Computed values

Cl on O's site in amorphous Ga-Zn oxide (Ga:Zn = 1:2), at an O site originally bonded to Ga at 1.85 Å, Zn at 1.97 Å, Zn at 2.02 Å, Zn at 2.12 Å
functional: HISS
remark: a learned potential made the glass; not checked against measurements; one site in one model
Fermi level, counted upwards from the conduction band minimum, at which the ion takes two electrons and parts into a neutral O vacancy and a distant ion (charge +1): -0.35 eV

Cl_O defect in a-Ga-Zn-O (Ga/Zn = 5/1), O site, first coordination shell in the undefected structure: 3 Ga at 1.79, 1.88, 1.91 Å
functional: HISS
remark: a learned potential made the glass; not checked against measurements; one site in one model
Fermi level, counted upwards from the conduction band minimum, at which the ion takes two electrons and parts into a neutral O vacancy and a distant ion (charge +1): -1.08 eV